Computed values

Rb₂ZnNiCl₆ (rubidium zinc nickel chloride) [P3̄, No. 147], Cs dopant on a Rb site, on 1 of 6 sublattice sites | hybrid DFT (HSE06) | calculated widest band gap in the vicinity of the Fermi level: 3.715 eV | calculated HOMO-LUMO gap: 3.715 eV | total spin moment per cell: 6 Bohr magnetons | maximum site-projected spin moment: 1.608 Bohr magnetons
GaAlPAs [P3m1], neutral P-on-As antisite, 36-atom cell | HSE06@PBE | calculated widest band gap in the vicinity of the Fermi level: 1.872 eV | calculated HOMO-LUMO gap: 1.872 eV